DFT results

HSE06 ΔSCF on r2SCAN+rVV10 geometries run on amorphous HfO2 with 6.7 OH per nm², Cl atom (bonded to Ta) of intact adsorbed TaCl5, coverage 0.84 per nm² (remark: not checked against measurements; one small patch, and a learned potential made the glass; a bond of the surface opens) finished: core-level Cl 2p3/2 binding-energy shift relative to Cl bonded to Ta in gaseous TaCl5, a mean over 5 such atoms = -2.21 eV